First-principles data

Au5 Tb3 Zn1 [Cmcm] by r²SCAN → mean Bader basin volume (Tb) 16.5 Å³, mean Bader basin volume (Au) 24.6 Å³, mean Bader basin volume (Zn) 13.2 Å³
Ba6 Bi1 Br3 P2 [C2/m] by r²SCAN+rVV10 → electrons per atom (filled shells, P 3p) 5.0, band centre from the valence band top (filled shells, P 3p) -1.03 eV, electrons per atom (filled shells, Br 4p) 5.8, band centre from the valence band top (filled shells, Br 4p) -4.74 eV
Ba1 Pt1 Si1 Sn2 [I4mm] by r²SCAN → states at the Fermi level 0.30 per eV per atom
Au8Ga3 [Cmmm] by r²SCAN → states at the Fermi level 0.31 per eV per atom